Crystal & Space group & System & Theory & Remark & Result \\
\hline
4H-SiC & P63mc & substitutional Hf impurity at the Si site, 4H polytype, quasi-cubic Si site, charge q = 0, defect density 1 × 10²⁰ cm⁻³, orientation-averaged & HSE06 (partly with r2SCAN force constants) + T-matrix and Boltzmann transport & the same calculation in r2SCAN missed its lab check; from a small supercell, whose images affect the defect strongly & κph at 300 K for a 20 nm phonon-boundary scattering length 26.4 W/mK; κph at 300 K for a 100 nm phonon-boundary scattering length 55.8 W/mK; κph at 300 K for a 1000 nm phonon-boundary scattering length 84.1 W/mK \\
beta-Si3N4 & - & substitutional As impurity at the N site, direction-averaged, off-center As_N⁰ on 6h & PBEsol (partly with r2SCAN force constants) + T-matrix and Boltzmann transport & the same calculation in r2SCAN missed its lab check; may not be converged in the phonon mesh; rough, as it's largely extrapolated to long waves; this method makes the pure crystal's conductivity far too high & κph (T = 300 K, n_def = 1 × 10²¹ cm⁻³) 21.4 W/mK \\
wurtzite AlN & P63mc & interstitial Na, charge state +1, free-carrier scattering neglected, defect concentration 1 × 10²⁰ cm⁻³, directionally averaged & r2SCAN + T-matrix and Boltzmann transport & this method missed its lab check on dopants that give free carriers; the defect's scattering is probably a little low & κph at 300 K for a 20 nm phonon-boundary scattering length 28.3 W/mK; κph at 300 K for a 100 nm phonon-boundary scattering length 63.5 W/mK; κph at 300 K for a 1000 nm phonon-boundary scattering length 129 W/mK \\
corundum (Al2O3) & - & interstitial As, charge state +3, free-carrier scattering neglected, defect concentration 1 × 10²⁰ cm⁻³, directionally averaged & r2SCAN + T-matrix and Boltzmann transport & this method missed its lab check on dopants that give free carriers; the defect's scattering is probably a little low & κph at 300 K for a 20 nm phonon-boundary scattering length 9.23 W/mK; κph at 300 K for a 100 nm phonon-boundary scattering length 13.9 W/mK; κph at 300 K for a 1000 nm phonon-boundary scattering length 20.7 W/mK \\
zinc-blende GeSi & F-43m & interstitial Al, ordered model, charge +1, no free-carrier scattering & HSE06 (partly with r2SCAN force constants) + T-matrix and Boltzmann transport & the same calculation in r2SCAN missed its lab check on dopants that give free carriers; from a small supercell, whose images affect the defect strongly; the real, disordered material conducts heat much less well & phononic thermal conductivity at 300 K with 1 × 10¹⁷ defects per cubic centimeter 133 W/mK; lattice thermal conductivity at 300 K for a defect concentration of 1 × 10¹⁸ cm⁻³ 131 W/mK; phonon contribution to the thermal conductivity at 300 K with 1 × 10¹⁹ defects per cm³ 118 W/mK; lattice heat conductivity for 1 × 10²⁰ defects per cubic centimetre at 300 K 73.5 W/mK; κph (T = 300 K, n_def = 1 × 10²¹ cm⁻³) 31.0 W/mK \\
c-In2O3 & - & substitutional La impurity at the In site, C2 site of the In sublattice, no net charge, 1x10^20 defects per cm^3 & PBEsol (partly with r2SCAN force constants) + T-matrix and Boltzmann transport & the same calculation in r2SCAN missed its lab check & lattice thermal conductivity at 300 K with defect scattering from the mass difference only 12.7 W/mK; lattice thermal conductivity at 300 K with defect scattering from force-constant changes only 11.7 W/mK \\
ZnInGaO4 & R3m & P on In's site, ordered model, charge +2, no free-carrier scattering, 1e20 defects/cm³, averaged over directions & PBEsol (partly with r2SCAN force constants) + T-matrix and Boltzmann transport & the same calculation in r2SCAN missed its lab check on dopants that give free carriers; the defect's scattering is probably a little low; the real, disordered material conducts heat much less well & lattice thermal conductivity at 300 K with defect scattering from force-constant changes only 19.6 W/mK \\
wurtzite GaN & - & substitutional Mn impurity at the Ga site, charge state 0, 4 unpaired spins, defect concentration 1e20 cm⁻³, isotropic average & r2SCAN + T-matrix and Boltzmann transport & this method missed its lab check; leaves out scattering by the defect's spin or reorientation & κph at 300 K for a 20 nm phonon-boundary scattering length 18.2 W/mK; κph at 300 K for a 100 nm phonon-boundary scattering length 42.3 W/mK; κph at 300 K for a 1000 nm phonon-boundary scattering length 78.3 W/mK \\